Simulation summary

* isolated Rh adatom on two pseudomorphic Ir layers grown on Rh(111): transition-state theory on RPBE with PBEsol's prefactor (remark: not checked against measurements; the added element's arrangement is assumed) rate per path of hopping in the easiest direction (25 °C) 7.6e+08 s⁻¹, rate per path of hopping in the easiest direction (100 °C) 3.8e+09 s⁻¹, rate per path of hopping in the easiest direction (250 °C) 2.4e+10 s⁻¹, rate per path of hopping in the easiest direction (400 °C) 6.5e+10 s⁻¹
* single Mo adatom on a single pseudomorphic layer of Ru on Ir(111): transition-state theory on RPBE with r²SCAN+rVV10's prefactor (remark: not checked against measurements; the added element's arrangement is assumed) rate per path of hopping in the easiest direction (25 °C) 2100 s⁻¹, rate per path of hopping in the easiest direction (100 °C) 140000 s⁻¹, rate per path of hopping in the easiest direction (250 °C) 1.8e+07 s⁻¹, rate per path of hopping in the easiest direction (400 °C) 2.6e+08 s⁻¹
* single Mo adatom on W(110) with 0.25 ML Pb substituted into the top layer: transition-state theory on RPBE with r²SCAN+rVV10's prefactor (remark: not checked against measurements; the adatom is metastable, as it's lower once it enters or rearranges the surface; the added element's arrangement is assumed) rate per path of hopping in the easiest direction (25 °C) 2.5e-16 s⁻¹, rate per path of hopping in the easiest direction (100 °C) 1.4e-10 s⁻¹, rate per path of hopping in the easiest direction (250 °C) 0.00046 s⁻¹, rate per path of hopping in the easiest direction (400 °C) 1.9 s⁻¹
* single Mo adatom on fcc Co(111): transition-state theory on RPBE (remark: the same calculation in r2SCAN+rVV10 missed its lab check on barriers) rate per path of hopping in the easiest direction (25 °C) 5.2e+06 s⁻¹, rate per path of hopping in the easiest direction (100 °C) 7.6e+07 s⁻¹, rate per path of hopping in the easiest direction (250 °C) 1.6e+09 s⁻¹, rate per path of hopping in the easiest direction (400 °C) 8.8e+09 s⁻¹
* isolated Cu adatom on Cu(100) with 0.25 ML of Zn substituted into the surface layer: transition-state theory on PBEsol with r²SCAN+rVV10's prefactor (remark: not checked against measurements; the added element's arrangement is assumed) rate per path of hopping in the easiest direction (25 °C) 150 s⁻¹, rate per path of hopping in the easiest direction (100 °C) 18000 s⁻¹, rate per path of hopping in the easiest direction (250 °C) 4.3e+06 s⁻¹, rate per path of hopping in the easiest direction (400 °C) 9e+07 s⁻¹
* single Co adatom on the Al(111) surface: transition-state theory on r²SCAN+rVV10 (remark: this method missed its lab check on barriers; functionals disagree on its spin; only a scale, as the barrier is under 3 kT) rate per path of hopping in the easiest direction (250 °C) 2.7e+11 s⁻¹, rate per path of hopping in the easiest direction (400 °C) 4.9e+11 s⁻¹
* single Cu adatom on Ta(110) with 0.25 ML Ir substituted into the top layer: transition-state theory on PBEsol with r²SCAN+rVV10's prefactor (remark: not checked against measurements; the added element's arrangement is assumed) rate per path of hopping in the easiest direction (25 °C) 1900 s⁻¹, rate per path of hopping in the easiest direction (100 °C) 120000 s⁻¹, rate per path of hopping in the easiest direction (250 °C) 1.4e+07 s⁻¹, rate per path of hopping in the easiest direction (400 °C) 2e+08 s⁻¹
* a single F adatom on Ni(111): transition-state theory on RPBE (remark: the same calculation in r2SCAN+rVV10 missed its lab check on barriers; only a scale, as the barrier is under 3 kT) rate per path of hopping in the easiest direction (250 °C) 3.1e+11 s⁻¹, rate per path of hopping in the easiest direction (400 °C) 5.3e+11 s⁻¹
* individual copper adatom on a two-monolayer pseudomorphic rhenium film on Ru(0001): transition-state theory on PBEsol with r²SCAN+rVV10's prefactor (remark: not checked against measurements; the added element's arrangement is assumed) rate per path of hopping in the easiest direction (25 °C) 4.9e+09 s⁻¹, rate per path of hopping in the easiest direction (100 °C) 1.7e+10 s⁻¹, rate per path of hopping in the easiest direction (250 °C) 6.7e+10 s⁻¹
* single Co adatom on bare α-quartz SiO2(0001), closed by siloxane bridges: transition-state theory on HSE06//r²SCAN+rVV10 with r²SCAN+rVV10's prefactor (remark: the same calculation in r2SCAN+rVV10 missed its lab check on barriers; only a scale, as the barrier is under 3 kT) rate per path of hopping in the easiest direction (100 °C) 1.8e+11 s⁻¹, rate per path of hopping in the easiest direction (250 °C) 4.1e+11 s⁻¹, rate per path of hopping in the easiest direction (400 °C) 6.5e+11 s⁻¹
* a single V adatom on monolayer MoS2: transition-state theory on r²SCAN+rVV10 (remark: this method missed its lab check on barriers) rate per path of hopping in the easiest direction (25 °C) 45 s⁻¹, rate per path of hopping in the easiest direction (100 °C) 8200 s⁻¹, rate per path of hopping in the easiest direction (250 °C) 3.1e+06 s⁻¹, rate per path of hopping in the easiest direction (400 °C) 8.4e+07 s⁻¹
* single Hf adatom on uncoated TiN(100): transition-state theory on r²SCAN+rVV10 (remark: this method missed its lab check on barriers; the program warned about an electronic state) rate per path of hopping in the easiest direction (25 °C) 2.1e+06 s⁻¹, rate per path of hopping in the easiest direction (100 °C) 2.9e+07 s⁻¹, rate per path of hopping in the easiest direction (250 °C) 5.8e+08 s⁻¹, rate per path of hopping in the easiest direction (400 °C) 3.1e+09 s⁻¹
* a single O adatom on bare GaN(10-10): transition-state theory on HSE06//r²SCAN+rVV10 with r²SCAN+rVV10's prefactor (remark: the same calculation in r2SCAN+rVV10 missed its lab check on barriers) rate per path of hopping in the easiest direction (25 °C) 4.2e-08 s⁻¹, rate per path of hopping in the easiest direction (100 °C) 0.00062 s⁻¹, rate per path of hopping in the easiest direction (250 °C) 36 s⁻¹, rate per path of hopping in the easiest direction (400 °C) 16000 s⁻¹
* lone Cl adatom on otherwise adsorbate-free α-Al2O3(0001): transition-state theory on HSE06//r²SCAN+rVV10 with r²SCAN+rVV10's prefactor (remark: the same calculation in r2SCAN+rVV10 missed its lab check on barriers) rate per path of hopping in the easiest direction (25 °C) 210 s⁻¹, rate per path of hopping in the easiest direction (100 °C) 24000 s⁻¹, rate per path of hopping in the easiest direction (250 °C) 5e+06 s⁻¹, rate per path of hopping in the easiest direction (400 °C) 9.8e+07 s⁻¹
* isolated Mo adatom on Mo(110) with 0.25 ML of Ru substituted into the surface layer: transition-state theory on r²SCAN+rVV10 (remark: not checked against measurements; the added element's arrangement is assumed) rate per path of hopping in the easiest direction (25 °C) 0.00078 s⁻¹, rate per path of hopping in the easiest direction (100 °C) 1.0 s⁻¹, rate per path of hopping in the easiest direction (250 °C) 3700 s⁻¹, rate per path of hopping in the easiest direction (400 °C) 340000 s⁻¹
* single Mo adatom on the Ag(111) surface: transition-state theory on PBEsol with r²SCAN+rVV10's prefactor (remark: the same calculation in r2SCAN+rVV10 missed its lab check on barriers; only a scale, as the barrier is under 3 kT) rate per path of hopping in the easiest direction (25 °C) 2.7e+11 s⁻¹, rate per path of hopping in the easiest direction (100 °C) 3.7e+11 s⁻¹, rate per path of hopping in the easiest direction (250 °C) 5.1e+11 s⁻¹, rate per path of hopping in the easiest direction (400 °C) 6.1e+11 s⁻¹
* single Ni adatom on the Ti(0001) surface: transition-state theory on RPBE with PBEsol's prefactor (remark: the same calculation in r2SCAN+rVV10 missed its lab check on barriers; only a scale, as the barrier is under 3 kT) rate per path of hopping in the easiest direction (400 °C) 2.1e+11 s⁻¹
* Cl/graphene (single adatom): transition-state theory on rev-vdW-DF2 with r²SCAN+rVV10's prefactor (remark: the same calculation in r2SCAN+rVV10 missed its lab check on barriers; only a scale, as the barrier is under 3 kT) rate per path of hopping in the easiest direction (25 °C) 5.4e+11 s⁻¹, rate per path of hopping in the easiest direction (100 °C) 5.8e+11 s⁻¹, rate per path of hopping in the easiest direction (250 °C) 6.3e+11 s⁻¹, rate per path of hopping in the easiest direction (400 °C) 6.7e+11 s⁻¹
* a single Mn adatom on bare AlN(10-10): transition-state theory on r²SCAN+rVV10 (remark: this method missed its lab check on barriers) rate per path of hopping in the easiest direction (25 °C) 3.4e+06 s⁻¹, rate per path of hopping in the easiest direction (100 °C) 5.1e+07 s⁻¹, rate per path of hopping in the easiest direction (250 °C) 1.1e+09 s⁻¹, rate per path of hopping in the easiest direction (400 °C) 6.4e+09 s⁻¹
* single Ag adatom on the Pd(100) surface: transition-state theory on r²SCAN+rVV10 with PBEsol's prefactor (remark: this method missed its lab check on barriers; the slab's magnetism may be an artefact) rate per path of hopping in the easiest direction (25 °C) 2700 s⁻¹, rate per path of hopping in the easiest direction (100 °C) 170000 s⁻¹, rate per path of hopping in the easiest direction (250 °C) 2e+07 s⁻¹, rate per path of hopping in the easiest direction (400 °C) 2.7e+08 s⁻¹
* a single Ru adatom on bare TaC(100): transition-state theory on rev-vdW-DF2 with r²SCAN+rVV10's prefactor (remark: the same calculation in r2SCAN+rVV10 missed its lab check on barriers) rate per path of hopping in the easiest direction (25 °C) 2.7e+08 s⁻¹, rate per path of hopping in the easiest direction (100 °C) 1.2e+09 s⁻¹, rate per path of hopping in the easiest direction (250 °C) 6.6e+09 s⁻¹, rate per path of hopping in the easiest direction (400 °C) 1.7e+10 s⁻¹